DFT results

At the HSEsol level, rhombohedral MgAl2O4 (magnesium aluminium oxide) in R3m, no. 160 (-3.6% [11-20] uniaxial strain, lateral dimensions fixed) shows a calculated smallest direct gap of 6.861 eV, an E_strained − E_unstrained of 15.29 meV/atom and a uniaxial stress (+ tensile, − compressive) of -15.13 GPa.
At the rVV10 level, triclinic C16H4Cl4As4 in P-1, no. 2 shows a heat of formation of 0.17 eV per atom.